First-principles data

| compound | case | method | remark | ¹⁷O C_Q [MHz] |
|---|---|---|---|---|
| amorphous InGaZnO4 generated with a cooling rate of 3 K/ps | O atom (bonded to 2 Ga and 1 Zn; 2.30 Å from the defect) at an O vacancy holding one H (charge +1; as H on metal; the missing O was bonded to 2 Ga and 1 Zn; nearest metals Ga at 1.7 Å, Zn at 1.8 Å, Ga at 2.1 Å, Zn at 3.6 Å and In at 3.6 Å) | HSE06 on r²SCAN geometries | such values missed their lab check; a learned potential made the glass; includes a lasting rearrangement of the glass; the sign means little, as η is near 1 | 6.28 |